First-principles data

1. 4H-SiC, point defect W_i, 4H polytype, charge +1, spin 1/2, about C3v symmetry, nucleus: C with 4 Si at 1.82 to 2.05 Å and 1 W at 2.19 Å, 2.19 Å from the atom with the most spin, mean of 3 alike: DD-PBE0 on HSE06 geometries A_iso(¹³C) -0.19 MHz, ¹³C anisotropic hyperfine parameter b (A∥ = a + 2b) 5.49 MHz, spin density integrated over the atom's Voronoi cell 0.067 electrons